Simulation summary

We ran r²SCAN on trigonal Ba₃CaRu₂O₉ (space group #164) and found that its closest Ru–O contact distance is 1.89 Å, its closest Ca–O contact distance is 2.25 Å and its closest Ba–O contact distance is 2.88 Å. We ran r2SCAN+U+rVV10 on tetragonal K₄CrCl₆ (space group #128) and found that its closest Cr–Cl contact distance is 2.37 Å and its closest K–Cl contact distance is 3.10 Å. We ran r2SCAN+rVV10 on K4La3PaS8 (space group R-3m) and found that its closest Pa–S contact distance is 2.80 Å, its closest La–S contact distance is 2.90 Å and its closest K–S contact distance is 3.18 Å. We ran r²SCAN on orthorhombic Fe₅Pt₆Al (space group #65) and found that its minimum Fe–Fe interatomic distance is 2.61 Å, its closest Pt–Al contact distance is 2.61 Å and its closest Fe–Pt contact distance is 2.62 Å. When tetragonal Mg₃₀CoAlO₃₂ (space group #123) is calculated with r2SCAN+U, the closest Al–O contact distance is 1.96 Å, the closest Mg–O contact distance is 1.98 Å and the closest Co–O contact distance is 2.20 Å. We ran r2SCAN+U on triclinic CuNi₂Ti₃(PO₄)₆ (space group #1) and found that its closest P–O contact distance is 1.48 Å, its closest Ti–O contact distance is 1.85 Å, its closest Cu–O contact distance is 1.90 Å and its closest Ni–O contact distance is 2.05 Å. We ran r2SCAN+rVV10 on BaSrCdBiSb (space group Cmc21) and found that its closest Cd–Sb contact distance is 2.90 Å, its closest Cd–Bi contact distance is 3.11 Å, its closest Sr–Sb contact distance is 3.29 Å and its closest Ba–Sb contact distance is 3.40 Å. We ran r²SCAN on hexagonal Zr₅Pb₃Te (space group #193) and found that its closest Zr–Te contact distance is 2.89 Å, its closest Zr–Pb contact distance is 2.95 Å and its minimum Zr–Zr interatomic distance is 3.10 Å.